Simulation summary

We ran HSE06 ΔSCF on r2SCAN geometries on a Zn atom (neighbours O at 1.94, 1.96 and 2.07 Å; H at 1.62 Å; nearest metal Ga at 2.85 Å; 1.62 Å from the defect) at interstitial H (charge -1; as H on metal; nearest metals Zn at 1.6 Å, Ga at 1.8 Å, Ga at 2.7 Å, In at 3.1 Å and Ga at 3.3 Å) in amorphous InGaZnO4 (remark: not checked against measurements; a learned potential made the glass; usually not the lowest form at this charge; without the cell's charged background, about 0.2 eV higher per unit of positive charge) and found that its Zn 2p BE shift vs. mean Zn BE of the defect-free film is 0.19 eV.